DFT results

- MnTi₅Te₁₀ in P1̄: r²SCAN+rVV10 magnetisation 0.077 T, spin polarisation at Fermi level -61 %